Simulation summary

transition-state theory on optB88-vdW//r²SCAN+rVV10 run on β-Si3N4(0001) with 6.0 OH and 6.0 NH per nm², carrying the product of O-H* + Mo(MeCp)(CO)2(NO) → O-Mo(CO)2(NO)* + MeCpH, reaction Mo(CO)2(NO)* + H2 → MoH(CO)2(NO)* + H* (with that H on an atom that held the fragment), surface cell area 1.50 nm², p = 10 Pa (remark: not checked against measurements; the precursor's own reaction is doubtful; the slab has a lower form; with estimated vibrations) finished: log10 k_fwd (k_fwd in s⁻¹, adsorbed reactant) at 250 °C = 2.9
r²SCAN+rVV10 run on bare W(110) surface, MoCl5 adsorbed on a full inhibitor layer of 1-octanethiol (bound by OctSH → C8H17S* + ½ H2; 6.1 per nm²), less one molecule per cell,, lateral cell area: 1.48 nm² (remark: it binds more strongly between the inhibitors; the adsorbed precursor is ionized, so this holds only at about one per cell) finished: d_min(Cl_molecule–H_inhibitor) = 2.78 Å, height of the precursor Mo atom above the topmost heavy atom of the undisturbed layer = 2.0 Å, Bader net charge of the adsorbate = -0.50 e
r²SCAN+rVV10 run on bare Cu(110), reaction C5H14NSi* → CH2* + C4H12NSi* at a full inhibitor layer of (dimethylamino)trimethylsilane (bound by SiMe3(NMe2) → SiC5H14N* + ½ H2; 1.9 per nm²), 1.08 nm² cell (remark: the saddle may be that of another motion) finished: dTS(Si–C) of the bond cleaved in the reaction = 3.37 Å, minimum possible magnitude of the transition state's imaginary frequency = 98 cm^-1, zero-point energy correction to the activation energy = -0.07 eV
transition-state theory on HSE06-D3(BJ)//r²SCAN+rVV10 run on amorphous SiO2 surface with an OH density of 4.1 nm⁻², reaction C10H23Si* + H2 → C10H24Si + H* at a full inhibitor layer of (dimethylamino)dimethyl(octyl)silane (bound by SiMe2(nOct)(NMe2) + H* → SiC10H23* + C2H7N; 2.8 per nm²), surface cell area 1.45 nm², p = 10 Pa (remark: r2SCAN+rVV10 missed its lab check on layers' densities and losses; crowded by its periodic images; one patch of a glass that a learned potential made; the reference surface relaxed to a lower form; the slab has a lower form) finished: activation energy for reaction out of the adsorbed state from the Arrhenius equation at 250 °C = 2.41 eV, log10 k_fwd (k_fwd in s⁻¹, adsorbed reactant) at 250 °C = -12.3, log10 kr (reverse reaction, kr in s⁻¹) at 250 °C = -2.8, lg of the reactive collision probability at the surface at 250 °C = -26.5
r²SCAN+rVV10 run on clean TiN(100), full inhibitor layer of phenol (bound by phenol → C6H5O* + ½ H2), 1.78 nm² surface unit cell, packing density 5.6 molecules/nm² (remark: its electronic state is in doubt) finished: average O-Ti bond length to the surface = 1.82 Å, average total Bader charge of the largest chemisorbed fragment of a molecule = -0.56 e, inhibitor-induced change in the dipole moment of the cell, relative to the uninhibited surface, positive if its positive end points away from the surface = -0.80 e Å
HSE06-D3(BJ)//r²SCAN+rVV10 run on a-MoO3 surface (4.1 OH nm⁻²) representing the native oxide of molybdenum, reaction [C5H4N]H* + HfCl4 → [C5H4N]HfCl3* + HCl at a full inhibitor layer of pyridine (bound by pyridine → C5H4N* + H*; 2.0 per nm²), lateral cell area: 1.46 nm² (remark: not checked against measurements; a structure isn't fully relaxed; one patch of a glass that a learned potential made) finished: reaction energy to the fully separated products, referenced to the separated reactants = 0.41 eV
optB88-vdW//r²SCAN+rVV10 run on amorphous Ta2O5 with 4.7 OH per nm² after the reaction O-H* + Ru(EtCp)(dmpd) → O-Ru(EtCp)* + Hdmpd, reaction Ru(EtCp)* + H2 → RuH* + EtCpH, lateral cell area: 1.27 nm² (remark: not checked against measurements; a structure isn't fully relaxed; one patch of a glass that a learned potential made; the precursor's own reaction is doubtful; the slab has a lower form) finished: reaction energy to the fully separated products, referenced to the separated reactants = 4.05 eV
transition-state theory on rev-vdW-DF2//r²SCAN+rVV10 run on disordered RuO2/Ru(0001) with 3.8 OH nm⁻², a stand-in for ruthenium's native oxide, tetrakis(ethylmethylamido)hafnium adsorbed, surface cell area 1.57 nm², p = 10 Pa (remark: not checked against measurements; a lower, reacted state exists; includes a change of the surface's moments; includes a rearrangement of the surface; its electronic state is in doubt; one patch of a glass that a learned potential made) finished: log10 of the equilibrium fractional coverage of the molecular (non-dissociated) precursor state at 250 °C, ignoring its reactions = -0.2
transition-state theory on optB88-vdW//r²SCAN+rVV10 (no better than guessing on published processes) run on TiN(100) (bare) versus OH-terminated a-SiO2 at 4.1 per nm², initial uptake of trihydrido(trimethylamine)aluminium with no inhibitor, at 10 Pa precursor (remark: r2SCAN+rVV10 missed its lab check on sticking probabilities; first steps on ideal surfaces, not a film's selectivity; one patch of a glass that a learned potential made; the limits are for a further step that takes 1 s or no time; the slab has a lower form; this approach missed its lab check on selectivity; uptake on TiN(100) may be too high) finished: lower bound of log10 of the TiN(100)-to-SiO2 uptake-rate ratio at 350 °C = -1.3, upper limit of lg(R_TiN(100)/R_SiO2) at T = 350 °C = 0.0
transition-state theory on rev-vdW-DF2//r²SCAN+rVV10 run on bare Ru(0001), reaction C7H18NSi* → CH2* + C6H16NSi* at a full inhibitor layer of (diethylamino)trimethylsilane (bound by SiMe3(NEt2) → SiC7H18N* + ½ H2; 1.9 per nm²), 1.57 nm² cell (remark: r2SCAN+rVV10 missed its lab check on layers' densities and losses; faster ways of decomposing weren't searched; the product can fall back, so it assumes a further step that takes 1 s; the products may lie far above their lowest places; with estimated vibrations) finished: log10(net TOF / s⁻¹) at 150 °C, without competing reactions = 1.8, log10(net TOF / s⁻¹) at 250 °C, without competing reactions = 1.3, log10(net TOF / s⁻¹) at 350 °C, without competing reactions = 1.0, log10(net TOF / s⁻¹) at 450 °C, without competing reactions = 0.8
optB88-vdW//r²SCAN+rVV10 run on bare Ta(110) surface, reaction Hf(NMe2)4 → HfC6H18N3* + C2H5N* + H* (in which further bonds part too; Hf(NMe2)4 = tetrakis(dimethylamido)hafnium), lateral cell area: 1.23 nm² (remark: not checked against measurements) finished: energy change of reaction from isolated reactants to adsorbed products = -4.44 eV
optB88-vdW//r²SCAN+rVV10 run on amorphous Al2O3 with 7.2 OH per nm², reaction MoF6 → MoF5* + F* at a full inhibitor layer of (dimethylamino)trimethylsilane (bound by SiMe3(NMe2) + H* → SiC3H9* + C2H7N; 2.7 per nm²), 1.11 nm² cell (remark: not checked against measurements; one patch of a glass that a learned potential made; the slab has a lower form) finished: transition-state destabilization by the inhibitor (positive if raised), inhibited minus uninhibited surface at their respective best sites = 2.49 eV
r²SCAN+rVV10 run on amorphous HfO2 surface with an OH density of 6.7 nm⁻², bis(ethylbenzene)molybdenum adsorbed, lateral cell area: 1.19 nm² (remark: not checked against measurements; crowded by its periodic images; one patch of a glass that a learned potential made) finished: non-dissociative adsorption energy (negative if bound) = -1.40 eV
transition-state theory on optB88-vdW//r²SCAN+rVV10 run on pristine Ge(100) with tilted dimers in a p(2×2) arrangement, reaction Si3H8 → Si2H5* + SiH3*, surface cell area 1.28 nm², p = 10 Pa (remark: r2SCAN+rVV10 missed its lab check on sticking probabilities; a lower path may exist; with estimated vibrations) finished: log10 k_fwd (k_fwd in s⁻¹, adsorbed reactant) at 250 °C = 4.4
transition-state theory on optB88-vdW//r²SCAN+rVV10 run on (NH2 + H)/Si(100)-(2×1) (1 NH2 and 1 H per dimer, all NH2 on the same side of the row), HfCl4 adsorbed on a full inhibitor layer of butanethiol (bound by BuSH + NH2* → C4H9S* + NH3; 3.4 per nm²), lateral cell area: 1.18 nm² (remark: not checked against measurements; with estimated vibrations) finished: Arrhenius activation energy Ea,des for desorption of the intact molecule, T = 250 °C = 0.95 eV, log10 of the rate coefficient for molecular desorption in s⁻¹ at 150 °C = 5.6, log10 of the rate coefficient for molecular desorption in s⁻¹ at 250 °C = 7.8, log10 of the rate coefficient for molecular desorption in s⁻¹ at 350 °C = 9.3
rev-vdW-DF2//r²SCAN+rVV10 run on bare Rh(111), reaction Hf(NMe2)4 → Hf(NMe2)3* + NMe2* (Hf(NMe2)4 = tetrakis(dimethylamido)hafnium) at a full inhibitor layer of aniline (bound by aniline → C6H6N* + ½ H2; 3.0 per nm²), 0.99 nm² cell (remark: not checked against measurements; an unconfirmed saddle; its electronic state is in doubt; r2SCAN+rVV10's magnetism here may be an artefact; the inhibitors move aside, over an unknown barrier) finished: TS energy relative to separated reactants = 0.72 eV, ETS − EIS, with the adsorbed state as initial state (IS) = 1.67 eV, transition-state destabilization by the inhibitor (positive if raised), inhibited minus uninhibited surface at their respective best sites = 3.22 eV
ωB97M-V//r²SCAN+rVV10 run on hydroxylated hexagonal La2O3(0001), with 10.0 OH per nm², reaction [C6H6N]* + HfCl4 → Cl* + [C6H6N]HfCl3 at a full inhibitor layer of aniline (bound by aniline + OH* → C6H6N* + H2O; 3.3 per nm²), less one molecule per cell,, 1.20 nm² cell (remark: not checked against measurements; the slab has a lower form; the surface has many forms, and lower ones may exist) finished: reaction energy to the fully separated products, referenced to the separated reactants = -0.45 eV
transition-state theory on HSE06-D3(BJ)//r²SCAN+rVV10 run on Cu2O(100) with a bridging OH density of 5.6 nm⁻², as a model of the native oxide on Cu, reaction Si(nPr)(OMe)3 → Si(nPr)(OMe)2* + OMe* (with one of the surface's OH pulled off it and onto the Si in the product's settled form, so that the unit has no bond to the surface; Si(nPr)(OMe)3 = trimethoxy(propyl)silane), surface cell area 1.43 nm², p = 10 Pa (remark: r2SCAN+rVV10 missed its lab check on sticking probabilities; a lower path may exist; a product has no bond to the surface, and might desorb; the product can fall back, so it assumes a further step that takes 1 s; with estimated vibrations) finished: log10(net TOF / s⁻¹) at 150 °C, without competing reactions = -6.6, log10(net TOF / s⁻¹) at 250 °C, without competing reactions = -6.3, log10(net TOF / s⁻¹) at 350 °C, without competing reactions = -7.4, log10(net TOF / s⁻¹) at 450 °C, without competing reactions = -8.8
rev-vdW-DF2//r²SCAN+rVV10 run on hydroxylated wurtzite ZnO(0001), with 5.6 bridging OH per nm², reaction Hf(NMe2)4 → Hf(NMe2)3* + NMe2* (Hf(NMe2)4 = tetrakis(dimethylamido)hafnium) at a full inhibitor layer of aniline (bound by aniline + OH* → C6H6N* + H2O; 4.9 per nm²), less one molecule per cell,, 1.44 nm² cell (remark: not checked against measurements; from a constrained structure, not a true saddle; the polar slab has an unscreened field) finished: TS energy relative to separated reactants = 3.63 eV, ETS − EIS, with the adsorbed state as initial state (IS) = 4.24 eV, transition-state destabilization by the inhibitor (positive if raised), inhibited minus uninhibited surface at their respective best sites = 6.13 eV
r²SCAN+rVV10 run on bare Ir(111) surface, MoO2Cl2 adsorbed on a full inhibitor layer of butanethiol (bound by BuSH → C4H9S* + ½ H2; 5.7 per nm²), less one molecule per cell,, lateral cell area: 1.59 nm² (remark: not checked against measurements; the adsorbed precursor is ionized, so this holds only at about one per cell) finished: non-dissociative adsorption energy (negative if bound) = -1.10 eV
rev-vdW-DF2//r²SCAN+rVV10 run on 4H-SiC(0001), with one H on each top Si atom, reaction Si-H* + MoF6 → Si-F* + MoHF5, 0.98 nm² cell (remark: r2SCAN+rVV10 missed its lab check on barriers; an electron probably moves on adsorption; on the hexagonally stacked one of this polytype's two terraces) finished: ETS − EIS, with the adsorbed state as initial state (IS) = 1.37 eV
transition-state theory on r²SCAN+rVV10 (no better than guessing on published processes) run on bare Cu(111) versus amorphous SiO2 with 4.1 Si-CH3 per nm², initial uptake of tetrakis(ethylmethylamido)hafnium with no inhibitor, precursor at 10 Pa (remark: this method missed its lab check on sticking probabilities; first steps on ideal surfaces, not a film's selectivity; one patch of a glass that a learned potential made; the slab may have a lower form; this approach missed its lab check on selectivity; uptake on Cu(111) may be too high; uptake on methylated SiO2 is rough) finished: log10 of the uptake rate on Cu(111) over that on methylated SiO2 (150 °C) = 23.2, log10 of the uptake rate on Cu(111) over that on methylated SiO2 (250 °C) = 21.1, log10 of the uptake rate on Cu(111) over that on methylated SiO2 (350 °C) = 19.7
rev-vdW-DF2//r²SCAN+rVV10 run on bare Pt(111) surface, reaction C2H3O2* → C2H2O + HO* at a full inhibitor layer of acetic acid (bound by AcOH → C2H3O2* + ½ H2; 7.2 per nm²), lateral cell area: 1.67 nm² (remark: r2SCAN+rVV10 missed its lab check on layers' densities and losses; other bonds change too; the products may lie far above their lowest places) finished: reaction energy before product desorption = 1.94 eV